{"compound": "Si(111):H with one H per top Si", "system": "etch step (*Si)SiH2F + HCl(g) → *SiH + SiH2ClF(g) (HCl breaking the last Si-Si back bond), lateral cell area of 1.15 nm²", "method": "transition-state theory on ωB97M-V//r²SCAN+rVV10 with a CCSD(T) cluster correction", "remark": "r2SCAN+rVV10 missed its lab check on barriers", "log10 of the rate of crossing the barrier in s⁻¹ (from the gas at 1 Torr, per free site, 25 °C)": -20.0, "log10 of the rate of crossing the barrier in s⁻¹ (from the gas at 1 Torr, per free site, 250 °C)": -10.5, "log10 of the rate of crossing the barrier in s⁻¹ (from the gas at 1 Torr, per free site, 600 °C)": -5.3, "log10 of the rate constant of crossing the barrier in s⁻¹ (from the adsorbed state, 25 °C)": -13.8, "log10 of the rate constant of crossing the barrier in s⁻¹ (from the adsorbed state, 250 °C)": -3.1}
{"compound": "H-covered 4H-SiC(000-1)", "system": "reaction SiH4(g) + H* → SiH3* + H2(g) (exchange with a surface group; the molecule's Si atom gives one of its own H atoms to the leaving group, and takes the surface's) at a surface C atom, 0.98 nm² cell", "method": "transition-state theory on HSE06-D3(BJ)//r²SCAN+rVV10 with a CCSD(T) cluster correction", "remark": "not checked against measurements; a higher saddle may lie on the way; an unconfirmed saddle", "log10 of the rate of crossing the barrier in s⁻¹ (from the gas at 1 Torr, per free site, 1100 °C)": -1.6, "log10 of the rate of crossing the barrier in s⁻¹ (from the gas at 1 Torr, per free site, 1350 °C)": 0.2, "log10 of the rate of crossing the barrier in s⁻¹ (from the gas at 1 Torr, per free site, 1600 °C)": 1.4}
{"compound": "a-SiO2 surface, OH coverage 4.1 nm⁻²", "system": "reaction O-SiCl3* + H2O → O-SiCl2(OH)* + HCl (co-reactant's ligand exchange; following O-H* + SiCl4 → O-SiCl3* + HCl; the grafted Si is bonded to one O of the surface), 1.45 nm² slab cell", "method": "transition-state theory on HSE06-D3(BJ)//r²SCAN+rVV10", "remark": "r2SCAN+rVV10 missed its lab check on barriers; a higher saddle may lie on the way; one patch of a glass that a learned potential made", "log10 of the rate of crossing the barrier in s⁻¹ (from the gas at 1 Torr, per free site, 100 °C)": -3.4, "log10 of the rate of crossing the barrier in s⁻¹ (from the gas at 1 Torr, per free site, 200 °C)": -2.5, "log10 of the rate of crossing the barrier in s⁻¹ (from the gas at 1 Torr, per free site, 300 °C)": -2.0, "log10 of the rate of crossing the barrier in s⁻¹ (from the gas at 1 Torr, per free site, 400 °C)": -1.6, "log10 of the rate constant of crossing the barrier in s⁻¹ (from the adsorbed state, 100 °C)": 0.1, "log10 of the rate constant of crossing the barrier in s⁻¹ (from the adsorbed state, 200 °C)": 2.2}
{"compound": "clean Si0.5Ge0.5(001)-(2×1), coherently strained to the Si lattice constant (−2.0%)", "system": "reaction Si2H6(g) → Si2H5* + H* (dissociative adsorption) at the two atoms of one dimer (bare Si and bare Si), 2.36 nm² slab cell", "method": "transition-state theory on RPBE//r²SCAN+rVV10", "remark": "r2SCAN+rVV10 missed its lab check on barriers; one random arrangement of the alloy", "log10 of the rate of crossing the barrier in s⁻¹ (from the gas at 1 Torr, per free site, 400 °C)": -2.3, "log10 of the rate of crossing the barrier in s⁻¹ (from the gas at 1 Torr, per free site, 600 °C)": -1.5, "log10 of the rate of crossing the barrier in s⁻¹ (from the gas at 1 Torr, per free site, 800 °C)": -1.0, "log10 of the rate of crossing the barrier in s⁻¹ (from the gas at 1 Torr, per free site, 1000 °C)": -0.6}
{"compound": "Ge(110), with one H on each top Ge atom", "system": "etch step (*Ge)(*GeH)2GeH + HF(g) → (*GeH)2GeHF + *GeH (HF breaking the Ge-Ge back bond), 1.36 nm² cell", "method": "transition-state theory on r²SCAN+rVV10", "remark": "this method missed its lab check on barriers", "log10 of the rate of crossing the barrier in s⁻¹ (from the gas at 1 Torr, per free site, 25 °C)": -23.2, "log10 of the rate of crossing the barrier in s⁻¹ (from the gas at 1 Torr, per free site, 250 °C)": -11.9, "log10 of the rate of crossing the barrier in s⁻¹ (from the gas at 1 Torr, per free site, 600 °C)": -5.7, "log10 of the rate constant of crossing the barrier in s⁻¹ (from the adsorbed state, 25 °C)": -16.7}
{"compound": "(100) surface of HfF4", "system": "ligand transfer F* + SiCl4 → Cl* + SiFCl3, which hands Cl to a top Hf atom (originally bonded to 6 F), lateral cell area of 1.52 nm²", "method": "transition-state theory on r²SCAN+rVV10", "remark": "this method missed its lab check on barriers", "log10 of the rate of crossing the barrier in s⁻¹ (from the gas at 1 Torr, per free site, 150 °C)": -3.4, "log10 of the rate of crossing the barrier in s⁻¹ (from the gas at 1 Torr, per free site, 250 °C)": -2.7, "log10 of the rate of crossing the barrier in s⁻¹ (from the gas at 1 Torr, per free site, 350 °C)": -2.1, "log10 of the rate constant of crossing the barrier in s⁻¹ (from the adsorbed state, 150 °C)": 1.7, "log10 of the rate constant of crossing the barrier in s⁻¹ (from the adsorbed state, 250 °C)": 3.6, "log10 of the rate constant of crossing the barrier in s⁻¹ (from the adsorbed state, 350 °C)": 4.9}
{"compound": "β-Si3N4(0001) with 6.0 NH2 and 6.0 NH per nm²", "system": "etch step (*N)ZrF3 + HF(g) → *NH + ZrF4(g) (HF breaking the last Zr-N back bond; once the site has reacted with 2 HF; Zr in place of the reacting Si atom; the site also has a dative bond to *NH2), 1.50 nm² cell", "method": "transition-state theory on RPBE//r²SCAN+rVV10", "remark": "r2SCAN+rVV10 missed its lab check on barriers; the products lie above the transition state", "log10 of the rate of crossing the barrier in s⁻¹ (from the gas at 1 Torr, per free site, 250 °C)": -3.1, "log10 of the rate of crossing the barrier in s⁻¹ (from the gas at 1 Torr, per free site, 600 °C)": -0.9}
{"compound": "Ru (0001) surface, no adsorbates", "system": "etch step CF4(g) → CF3 (on 1 Ru) + F (on 3 Ru) (CF4 breaking its C-F bond), lateral cell area of 1.01 nm²", "method": "transition-state theory on r²SCAN+rVV10", "remark": "not checked against measurements", "log10 of the rate of crossing the barrier in s⁻¹ (from the gas at 1 Torr, per free site, 25 °C)": -20.7, "log10 of the rate of crossing the barrier in s⁻¹ (from the gas at 1 Torr, per free site, 250 °C)": -10.0, "log10 of the rate of crossing the barrier in s⁻¹ (from the gas at 1 Torr, per free site, 600 °C)": -4.0, "log10 of the rate constant of crossing the barrier in s⁻¹ (from the adsorbed state, 25 °C)": -14.4, "log10 of the rate constant of crossing the barrier in s⁻¹ (from the adsorbed state, 250 °C)": -2.4, "log10 of the rate constant of crossing the barrier in s⁻¹ (from the adsorbed state, 600 °C)": 4.0}
{"compound": "(100) surface of LiF", "system": "ligand transfer F* + HCl → Cl* + HF, which hands Cl to a top Li atom (originally bonded to 5 F), lateral cell area of 1.18 nm²", "method": "transition-state theory on rev-vdW-DF2//r²SCAN+rVV10", "remark": "r2SCAN+rVV10 missed its lab check on barriers; a lower path may exist", "log10 of the rate of crossing the barrier in s⁻¹ (from the gas at 1 Torr, per free site, 150 °C)": -4.1, "log10 of the rate of crossing the barrier in s⁻¹ (from the gas at 1 Torr, per free site, 250 °C)": -2.7, "log10 of the rate of crossing the barrier in s⁻¹ (from the gas at 1 Torr, per free site, 350 °C)": -1.8, "log10 of the rate constant of crossing the barrier in s⁻¹ (from the adsorbed state, 150 °C)": 2.6, "log10 of the rate constant of crossing the barrier in s⁻¹ (from the adsorbed state, 250 °C)": 4.4, "log10 of the rate constant of crossing the barrier in s⁻¹ (from the adsorbed state, 350 °C)": 5.7}
{"compound": "Cl/Si(001)-(2×1) with one subsurface P atom under the active site", "system": "reaction SiH4(g) + Cl* → H* + SiH3Cl(g) (exchange with a surface group; the two bonds swap partners) at a surface Si atom, 2.36 nm² slab cell", "method": "transition-state theory on r²SCAN+rVV10", "remark": "not checked against measurements", "log10 of the rate of crossing the barrier in s⁻¹ (from the gas at 1 Torr, per free site, 400 °C)": -8.1, "log10 of the rate of crossing the barrier in s⁻¹ (from the gas at 1 Torr, per free site, 600 °C)": -5.5, "log10 of the rate of crossing the barrier in s⁻¹ (from the gas at 1 Torr, per free site, 800 °C)": -3.8, "log10 of the rate of crossing the barrier in s⁻¹ (from the gas at 1 Torr, per free site, 1000 °C)": -2.6}